Task: estimate the r2SCAN result for an O atom (bonded to 3 Ga at 1.86 to 1.90 Å) in In-Ga-Zn oxide (amorphous, 2:3:1 metal atomic ratio) (defect-free, quenched sample 8) (remark: such values missed their lab check; a learned potential made the glass).
Answer: ¹⁷O quadrupole coupling constant (C_Q) 5.96 MHz and ηQ 0.43

Q: What does r2SCAN give for an In atom (bonded to 4 O; to 5 O without the defect; 2.28 Å from the defect) at an O vacancy with one H 2.2 Å away (charge -1; as H on metal; the missing O was bonded to 2 In and 2 Ga; the metals nearest to the vacant site are In at 1.5 Å, Zn at 1.7 Å, In at 2.3 Å, Ga at 2.8 Å and Ga at 3.7 Å) in amorphous In-Ga-Zn oxide (In:Ga:Zn = 4:2:3) (remark: not checked against measurements; a learned potential made the glass; metals trap two of the electrons, and in HSE06 such forms are almost never as stable as charge +1; without the cell's charged background, about 0.2 eV higher per unit of positive charge; with the core hole its sign may differ)?
A: The initial-state In 1s core-level binding energy shift relative to the In average in the defect-free film is 0.51 eV and the initial-state ΔBE(In 1s) vs. the same atom without the defect is 0.44 eV.

Q: What does ωB97M-V/SMD//B3LYP-D4 give for the second intermediate along the pathway by which HF breaks the V–O bond of VO(OH)₂-OVO(OH)₂ (a cluster representing V₂O₅) in water (3 further explicit waters, etchant at 1 mol/L, a path on which the metal first binds the new group; at this point: with the bond whole and a new group other than water on the metal)?
A: The bond order (Wiberg) of the V–O linkage to the departing fragment is 0.65, the IAO charge on the central V atom is 1.48 e, the leaving-oxygen IAO charge is -0.81 e and the Wiberg bond order of the new V–F bond is 0.60.

Task: estimate the ωB97M-V/SMD//B3LYP-D4 with no outer waters result for the aqueous half-reaction [VO2F3]²⁻ + H⁺ + e⁻ ⇌ [VOF3(OH)]²⁻ (remark: this method missed its lab check; the method's mean absolute error on like measurements is 0.49 V).
Answer: standard reduction potential E° versus the standard hydrogen electrode 0.93 V

Q: What does HSE06 give for a hydrogen interstitial paired with a silicon vacancy in low quartz (SiO₂) (net spin 1 μB at charge 0 and 0 μB at charge -1, in a metastable form at charge -1) (remark: such values missed their lab check)?
A: The full width at half maximum of the emission band at 0 K for electron capture at charge 0 is 0.56 eV and the FWHM at 0 K of the luminescence from hole capture by a centre of charge -1 is 0.71 eV.

Task: estimate the LAK with a full core hole on r²SCAN geometries result for the O atom (of those within 4 Å) whose 1s level changes most at an O vacancy (charge 0) in In-Ga-Zn oxide (amorphous, 1:1:2 metal atomic ratio) (remark: such values missed their lab check; a learned potential made the glass; some sites may ionize in a larger cell; some sites aren't minima in HSE06; some sites include a lasting rearrangement of the glass).
Answer: mean O K-edge absorption onset over the 3 sites bonded to 1 In, 1 Ga and 1 Zn (cross-section threshold 0.25 Mb, 1 eV broadening, calibrated to the measured ZnO peak) 531.67 eV, mean O K-edge absorption onset over the 7 sites bonded to 1 In, 1 Ga and 2 Zn (cross-section threshold 0.25 Mb, 1 eV broadening, calibrated to the measured ZnO peak) 531.93 eV, photon energy at which the O K-edge cross-section first reaches 0.25 Mb, averaged over the 3 sites bonded to 1 In and 3 Zn (1 eV broadening, calibrated to the measured ZnO peak) 531.82 eV, mean O K-edge centroid energy for 32 sites (528–548 eV window, 1 eV broadening, calibrated against the experimental ZnO peak) 538.47 eV, min E_centroid across 32 sites for O K-edge XAS (528–548 eV, 1 eV broadening, calibrated on the measured ZnO peak) 537.89 eV and O K-edge absorption centroid (528–548 eV, 1 eV broadening, calibrated to the measured ZnO peak, maximum over 32 sites) 538.92 eV

Q: What does transition-state theory on r²SCAN+rVV10 give for the ligand transfer Cl* + Zn(C2H5)2 → C2H5* + ZnCl(C2H5), which hands C2H5 to a top Pd atom (originally bonded to 4 Cl) on (110)-oriented α-PdCl₂ (1.55 nm² cell) (remark: this method missed its lab check on barriers)?
A: The log10 k (k in s⁻¹) at 150 °C, starting from the adsorbed state is 4.2, the log10 k (k in s⁻¹) at 250 °C, starting from the adsorbed state is 5.8 and the log10 k (k in s⁻¹) at 350 °C, starting from the adsorbed state is 6.9.

Task: estimate the rev-vdW-DF2 result for the reaction 2 CdI₂(s) = Cd₂I₄(g) (layered structure, space group P3m1, 13 formula units per primitive cell) (remark: this method missed its lab check on differences between like compounds; this functional's sublimation energies depend on the pseudopotentials).
Answer: E_sub (no ZPE or thermal corrections) 201.7 kJ/mol and sublimation enthalpy at 298 K from the static energy with a −2RT correction 196.7 kJ/mol

Q: What does rev-vdW-DF2 give for Al(C₂H₅)₃Cl* → Al(C₂H₅)₃* + Cl* on the Al-terminated Ni₂Al₃(10-11) surface (remark: this method missed its lab check; no saddle, and the path may rise further; a reactant or product has no intact minimum)?
A: The top of the proposed energy profile, referenced to the adsorbed reactant is 0.53 eV.

Task: estimate the r²SCAN+rVV10 on r²SCAN geometries result for cleavage on the (101) plane of ZrSi₂ (Cmcm, No. 63) (C49 structure, axes c < a < b, a cut that shares one atomic plane's atoms between the two sides, with Si outermost on one side and Zr and Si on the other) (remark: not checked against measurements; may depend on the slab's thickness).
Answer: relaxed work of separation W_sep in the 1×1 surface cell (both surfaces combined) 3.74 J m⁻²

Q: What does r2SCAN give for a hydrogen interstitial paired with manganese at the gallium position in alpha-GaN (net spin 4 μB at charge +1 and 5 μB at charge 0) (remark: such barriers missed their lab check, and real ones can be far lower)?
A: The classical electron capture barrier at charge +1 from the configuration coordinate diagram is 0.24 eV, the Eb (Marcus), electron capture, q = +1 is 0.26 eV and the ΔEb for h⁺ capture (Marcus), initial charge state 0 is 0.04 eV.

Q: What does PBEsol give for B1 MgO with 2 of its Mg atoms replaced by B and 1 Mg site left vacant, in 16 formula units (lowest arrangement found, stress-free, space group Fmm2, pseudocubic axes a ≤ b ≤ c) (remark: the same calculation in PBEsol on the r2SCAN+rVV10 structure missed its lab check)?
A: The electronic contribution to the permittivity along a is 3.08, the high-frequency dielectric constant along b is 3.08 and the optical dielectric constant along the c axis is 3.11.

Task: estimate the rev-vdW-DF2//r²SCAN+rVV10 result for the reaction O-H* + O-InMe2* → (O)2InMe* + CH4 (later ligand exchange; following O-H* + InMe3 → O-InMe2* + CH4; the grafted In is bonded to one O and one OH of the surface) on hydroxylated bixbyite In2O3(111), with 3.4 bridging OH per nm² (1.78 nm² cell) (remark: not checked against measurements).
Answer: E_rxn to the isolated products, best site sampled 0.23 eV

Q: What does r²SCAN molecular dynamics give for the recoil ejection of Ru from the surface of initially clean Ru(0001) with 5.3 O atoms added per nm² (kick along the outward normal to the Ru atom, which has 9 Ru-Ru and 2 Ru-O bonds to the surface and lies 1.21 Å below the highest atom, 0.76 nm² cell at 0 K, one trajectory after a recoil of 11.19 eV)?
A: The magnetisation integrated within the Ru's atomic spheres at t = 111.2 fs is 2.88 μB, the magnetisation integrated within the Ru's atomic spheres at t = 144.2 fs is 3.34 μB and the magnetisation integrated within the Ru's atomic spheres at t = 186.2 fs is 3.43 μB.

Task: estimate the r2SCAN result for nitrogen-doped GaSb (F-43m) with a dopant concentration of 5.5×10²⁰ atoms/cm³ (3.12% of the antimony replaced) (periodic array of neutral dopants, at the undoped r2SCAN+rVV10 lattice, no spin-orbit coupling) (remark: not checked against measurements; the doped cell is a semimetal; the conduction band edge is ill-defined).
Answer: doping-induced shift of the lowest level of the split conduction band edge -0.847 eV, unfolding weight of the lowest-energy CBM sublevel 39 %, energy shift on doping of the second-lowest component of the split conduction band minimum 0.160 eV and CB-edge spectral weight in the 2nd-lowest split level 45 %

Task: estimate the r2SCAN result for an In atom (bonded to 6 O at 2.14 to 2.33 Å) in In-Ga-Zn oxide (amorphous, 10:1:1 metal atomic ratio) (defect-free, quenched sample 5) (remark: such values missed their lab check, which had only other elements; a learned potential made the glass).
Answer: ¹¹⁵In quadrupole coupling C_Q (eQV_zz/h) -136 MHz and ηQ 0.50